Calculated properties

1. aqueous conversion of [Ca(SO4)(H2O)7] (square antiprismatic, singlet, ligand bound by 1 sulfuryl O) to [Ca(SO4)(H2O)6] (capped trigonal prismatic, singlet, ligand bound by 1 sulfuryl O), balanced by liquid water; ligand, in any protonation state: sulfate: PBE0-D3(BJ)/SMD//B3LYP-D4 with no outer waters (remark: not checked against measurements) standard ΔG at 25 °C -8.3 kJ mol⁻¹
2. aqueous conversion of [Cd(C2H8N2)2(H2O)2]²⁺ (distorted octahedral, singlet, ligand bound by 4 amine N) to [Cd(C2H8N2)2]²⁺ (tetrahedral, singlet, ligand bound by 4 amine N), balanced by liquid water; ligand, in any protonation state: ethylenediamine: PBE0-D3(BJ)/SMD//B3LYP-D4 with no outer waters (remark: not checked against measurements) standard ΔG at 25 °C -4.0 kJ mol⁻¹